| Formula | Case | Theory | Remark | Dopant formation energy with bixbyite Gd2O3 as source and monoclinic HfO2 as sink [eV per Gd] | Doping-induced change in the vacuum level difference (dopant-side surface minus opposite surface) [eV] |
|---|---|---|---|---|---|
| M-phase (P21/c) HfO2 (111) film with 6 layers of metal ions and vacuum on both sides | 2 Hf of the second cation layer replaced by Gd, with 1 O vacancy, per 49 Å² cell, no adsorbates | r2SCAN on r2SCAN+rVV10 geometries | not checked against measurements | 0.132 | -0.83 |